additional Al adatom on Rh(111) already carrying 11.4 Al atoms/nm², 1.57 nm² cell
functional: r2SCAN+rVV10//rev-vdW-DF2
remark: the same calculation in rev-vdW-DF2 missed its lab check on clean surfaces; the surface itself rearranges; the layer has a lower arrangement that the search missed; the search may have missed a lower arrangement of the layer; the slab's lower magnetic state isn't used; the clean surface's cell may differ in width
change in adsorbate binding energy from the clean surface (positive = weakened, negative = strengthened): -0.02 eV

α-cristobalite SiO2(101) with 4.9 single silanols per nm², band of the Si-O stretch of OH bonded to Si (mixed with the motion of the slab's own bonds; 2 modes per cell) at the reacting site after the step O-H* + Si(nPr)Cl3 → O-Si(nPr)Cl2* + HCl, 1.6 nm² cell
functional: r2SCAN+rVV10
remark: such values missed their lab check in r2SCAN+rVV10; the product may have lower forms
min. harmonic freq. in the band: 952 cm-1
highest harmonic normal-mode frequency within the band: 987 cm-1
harmonic wavenumber for polarization perpendicular to the surface: 973 cm-1
IR frequency in the harmonic approximation, with the E-field along the surface: 978 cm-1

(110) surface of niobium carrying 3.3 F per nm² on the terrace, etch step *NbF + *F → NbF2(g) (the Nb is an adatom, and takes F from the terrace), 1.23 nm² cell
functional: rev-vdW-DF2//r2SCAN+rVV10
remark: not checked against measurements; a higher saddle may lie on the way
Ea: 0.33 eV
reverse barrier from the adsorbed products: 0.76 eV

polar orthorhombic (Pca21) HfO2 with N on 3.12% of the anion sites and compensating vacancies on 1.56% of the O sites, (111) film at -2% biaxial strain, Hf32O61N2 cell, uniform polarization reversal through the tetragonal structure
functional: r2SCAN+rVV10
remark: not checked against measurements; the tetragonal structure is distorted
barrier height for polarization switching: 60.7 meV per formula unit
E_reversed − E_initial (dopants fixed in place): 29.6 meV per formula unit
spontaneous polarization Ps (half the switched charge along c): 52.6 μC/cm2
out-of-plane spontaneous polarization: 31.4 μC/cm2

Ga vacancy near the interface of coherently strained Al0.5Ga0.5N on GaN(0001), 4.2 Å into the GaN from interface 2, the N face, (000-1), of GaN against Al0.5Ga0.5N, at a site bonded to 4 N
functional: DFT-HSE06
remark: one site in one model; this method missed its lab check
ε_vert(-2→-3) − E_VBM(GaN): 2.94 eV
structural relaxation energy after vertical charging, q = -2 to q = -3: 0.70 eV
ε_vert(-3→-2) − E_VBM(GaN): 1.70 eV
structural relaxation energy after vertical charging, q = -3 to q = -2: 0.54 eV
configuration-coordinate difference ΔQ between the -2 and -3 charge states: 1.8 amu^½ Å

the reaction Ta(cyclo[CCHCHCHCH])(Cp)* → Ta(Cp)* + cyclo[CCHCHCHCH]* on N-terminated ε-TaN(10-11)
functional: harmonic transition-state theory on rev-vdW-DF2
remark: this method missed its lab check on barriers; a much lower path may exist
base-10 logarithm of the per-site reverse rate constant in s⁻¹ at 300 °C and unit coverages: 1.5

the reaction Nb(CH3)3Cl2* → Nb(CH2)(CH3)2Cl2* + H* on Si-terminated NbSi2(10-12) precovered with 7.8 Cl per nm², 1.53 nm² cell
functional: harmonic transition-state theory on optB88-vdW//rev-vdW-DF2
remark: the same calculation in rev-vdW-DF2 missed its lab check on clean surfaces' barriers; the surface itself rearranges; an adsorbed state may be short-lived; the layer has a lower arrangement that the search missed; the layer rearranges into a higher form than its reference, and a lower one may exist; may be too fast, as any rise to the separated fragments isn't counted
200 °C forward rate constant, log10(k/s⁻¹): -12.9
300 °C forward rate constant, log10(k/s⁻¹): -9.3
400 °C forward rate constant, log10(k/s⁻¹): -6.8

initially clean bixbyite Y2O3(111) after adsorption of 3.1 HBr/nm², reaction HBr(g) → HBr(surface, split or whole), 1.94 nm² cell
functional: rev-vdW-DF2//r2SCAN+rVV10
remark: not checked against measurements; a rebuilt layer, which a real surface needn't reach
average reaction energy from zero to this coverage: -2.64 eV
mean ΔE_rxn from 1.5 nm⁻² up to this coverage: -2.10 eV

a-In-Hf-O (In:Hf = 5:1) containing an H_i defect, mean over sites
functional: DD-PBE0
remark: a learned potential made the glass; not checked against measurements
(+1/-1) transition level below the conduction band minimum (only hydride configurations counted for charge -1): -0.60 eV

ligand redistribution SiHBr3(g) + BH3(g) → SiH2Br2(g) + BH2Br(g)
functional: transition-state theory with Eckart tunneling on r2SCAN-D4//ωB97X-D3(BJ)
remark: not checked against measurements
log₁₀ of the rate coefficient in cm³ molecule⁻¹ s⁻¹ at 100 °C in the high-pressure limit: -18.5
log₁₀ of the rate coefficient in cm³ molecule⁻¹ s⁻¹ at 200 °C in the high-pressure limit: -17.4
log₁₀ of the rate coefficient in cm³ molecule⁻¹ s⁻¹ at 300 °C in the high-pressure limit: -16.7
log₁₀ of the rate coefficient in cm³ molecule⁻¹ s⁻¹ at 400 °C in the high-pressure limit: -16.1

amorphous In-Ga-Zn oxide (In:Ga:Zn = 3:2:1), O atom (neighbours Ga at 1.88 Å (which has 4 O), Ga at 1.93 Å (4 O), In at 2.13 Å (6 O); 1.45 Å from the defect) at an O vacancy (charge +2; the missing O was bonded to 1 In and 2 Ga; nearest metals Ga at 1.7 Å, In at 2.3 Å, Ga at 2.9 Å, Ga at 3.0 Å and In at 3.5 Å), 1 eV broadening, energy scale calibrated to ZnO's measured peak
functional: r2SCAN with a full core hole
remark: such values missed their lab check; a learned potential made the glass
O K-edge XANES onset energy at σ = 0.25 Mb: 532.28 eV
centroid energy of the O K-edge absorption spectrum between 528 and 548 eV: 538.24 eV
O K-edge XAS peak position (1st of 2 peaks): 534.4 eV
O K-edge XAS peak position (peak 2 of 2): 537.9 eV

interstitially incorporated Co in amorphous ZnSnO3, charge +2, mean over cells' lowest sites
functional: DFT-r2SCAN
remark: a learned potential made the glass; charge or spin leaves the guest in some cells
QB(Co): 1.42 e
total magnetisation: 3 μB

one oxygen atom introduced into the amorphous Ru80P20 structure, in one cell, at the most stable site, with nearby atoms Ru 1.97, Ru 2.01, Ru 2.01, Ru 2.04 Å away, without zero-point energy
functional: DFT-r2SCAN
remark: not checked against measurements; a learned potential made the glass
dissolution energy per atom from gaseous triplet O2 at the most stable site: -0.56 eV

gas-phase abstraction Ru(cymene)(tmm) + F → Ru(cyclo[C(C(CH3)2)CHCHC(CH3)CHCH])(tmm) + HF, cymene: p-cymene, tmm: trimethylenemethane
functional: ωB97X-D3(BJ)
entropy of the doublet transition state relative to the separated reactants at 298 K and 1 bar: -127.5 J/(mol K)
change in zero-point energy on going from the free reactants to the doublet transition state: -11.5 kJ/mol

wurtzite AlN with In on 4.17% of the cation sites and Gd on 4.17% of the cation sites, stress-free, one quasi-random Al44In2Gd2N48 cell, lowest unconstrained path found for polarization reversal in 48 formula units
functional: DFT (LDA)
remark: not checked against measurements
barrier height for polarization switching: 84.0 meV per formula unit

amorphous In-Ga-O with In:Ga = 1:5, O atom (neighbours Ga at 1.81 Å (which has 4 O), In at 2.18 Å (6 O), In at 2.32 Å (5 O); 3.13 Å from the defect) at an O vacancy holding one H (charge -1; as H on metal; the missing O was bonded to 1 In and 2 Ga; nearest metals Ga at 1.7 Å, In at 1.9 Å, Ga at 2.1 Å, Ga at 3.1 Å and Ga at 3.6 Å)
functional: LAK ΔSCF on r2SCAN geometries
remark: not checked against measurements; a learned potential made the glass; metals trap two of the electrons, and in HSE06 such forms are almost never as stable as charge +1; without the cell's charged background, about 0.2 eV higher per unit of positive charge
O 1s chemical shift in binding energy, referenced to the average of all O sites in the defect-free film: -0.94 eV

alpha-Al2O3 (R-3c), Y on Al's site next to Y on Al's site, charge +2, spin 1, about C1 symmetry, nucleus: O with 3 Al at 1.87 to 2.02 Å, with the most spin
functional: DD-PBE0 on HSE06 geometries
isotropic hyperfine parameter a for ¹⁷O: -25.5 MHz
uniaxial hyperfine constant b of the oxygen-17 nucleus (A∥ = a + 2b): -58.1 MHz
quadrupolar coupling constant χ of oxygen-17: -12.7 MHz
Voronoi spin population of the atom: 0.731 electrons

monoclinic HfO2 (P21/c), Nb on Hf's site next to interstitial H, charge 0, atom: Hf with 7 O at 2.03 to 2.26 Å, 3.5 Å from the defect
functional: DFT-r2SCAN
QTAIM atomic charge of Hf in the ground state: 2.65 e
Δq_Bader(Hf) relative to the pristine bulk: 0.00 e

P-doped silica glass (PSG, atomic P/Si = 1/8, Si32P4O74 supercell), reaction P-O + HBr → P-Br + H-O of one molecule with one P-O bond, at one 1.6 Å bond picked for a low transition state, with the attacked P bonded to 4 O, and the leaving O to 2 P at an angle of 133° to the bond, with the molecule beside it, before it reacts
functional: r2SCAN+rVV10
remark: the glass is a bond-switching model
Bader charge on the attacked P atom: 3.80 e
Bader charge on the leaving O atom: -1.57 e
AIM charge on the bromine atom from the reactant molecule: -0.57 e
net Bader charge on the transferring H: 0.51 e

gaseous GaH2(hmds)⁻, doublet, anion of: (bis(trimethylsilyl)amido)dihydridogallium
functional: ωB97X-D3(BJ)
zero-point energy correction: 6.583 eV

clean (10-10) facet of wurtzite-phase ZnO, reaction AlMe2(OiPr) → AlMe(OiPr)* + Me* (dissociative adsorption), 1.34 nm² cell
functional: r2SCAN+rVV10
ΔZPE‡ (transition state minus adsorbed state): 0.00 eV
ΔE_ZPE of the TS with respect to the separated reactants: 0.03 eV
ZPE contribution to the adsorption energy of the precursor state before reaction: 0.02 eV
ZPE contribution to the overall reaction energy, from the separated reactants to the product: 0.03 eV

carbon substituting for oxygen together with added hydrogen near the amorphous Al2O3/amorphous InGaZnO4 interface, 3.5 Å into the amorphous InGaZnO4 from interface 2
functional: DFT-HSE06
remark: one site in one model; a metastable level; includes a wider rearrangement of the stack; an unsure charge correction; this method missed its lab check
thermodynamic transition level ε(+4/+3) relative to the valence band maximum of amorphous InGaZnO4: 1.42 eV

the reaction SiClN(C(CH3)(NCH(CH3)2))(CH(CH3)2)* → SiN(C(CH3)(NCH(CH3)2))(CH(CH3)2)* + Cl* on Ni/Si-terminated NiSi(010) (axes b < a < c)
functional: optB88-vdW//rev-vdW-DF2
remark: the same calculation in rev-vdW-DF2 missed its lab check
activation energy (Ea) relative to the adsorbed reactant state: 0.58 eV

amorphous In-Ga-O with In:Ga = 2:1, In atom (bonded to 6 O; 2.73 Å from the defect) at interstitial H (charge -1; as a hydroxyl; nearest metals In at 2.5 Å, Ga at 2.6 Å, In at 2.6 Å, In at 2.7 Å and In at 3.3 Å)
functional: DFT-r2SCAN
remark: such values missed their lab check, which had only other elements; a learned potential made the glass; metals trap two of the electrons, and in HSE06 such forms are almost never as stable as charge +1
¹¹⁵In quadrupolar coupling constant C_Q: -283 MHz
asymmetry ηQ of the quadrupole coupling tensor: 0.53